Computed values

Compound & Space group & System & Theory & Remark & Result \\
\hline
monoclinic HfO2 & P21/c & defect pair of an O vacancy and substitutional F on the O site, charge -2, spin 1/2, on the O site with 4 Hf at a mean 2.20 Å and the O site with 3 Hf at a mean 2.08 Å, about C1 symmetry, nucleus: Hf with 6 O at 2.13 to 2.32 Å, 3.17 Å from the atom with the most spin & r²SCAN on HSE06 geometries & hardly checked against measurements for such a metal; the orbital term is left out, and may be large; the isotropic part lacks core polarization & isotropic hyperfine coupling constant of ¹⁷⁷Hf 89.2 MHz; axial part (A∥ − A_iso)/2 of the ¹⁷⁷Hf hyperfine tensor 6.80 MHz \\
pristine Co(0001) & - & reaction HfCp(OMe)3 → Hf(C5H5)(OMe)2* + OMe* (HfCp(OMe)3 = (cyclopentadienyl)trimethoxohafnium), supercell area of 0.84 nm² & r²SCAN+rVV10 & not checked against measurements & reaction energy from the separated reactants to the adsorbed products, with the surface annealed -2.04 eV \\